Simulation summary

At the RPBE//r2SCAN+rVV10 level, the reaction O-H* + MoO2Cl2 → O-MoO2Cl* + HCl (first ligand exchange) on Si(111), with one OH on each top Si atom (1.15 nm² surface cell) (remark: not checked against measurements) shows a precursor-state adsorption energy before reaction (negative = bound) of 0.25 eV, an E_rxn (separated products vs. separated reactants) of 0.16 eV, a reaction energy ΔE, separated reactants → adsorbed products (before desorption) of 0.36 eV and an E_des of the gaseous product of -0.20 eV.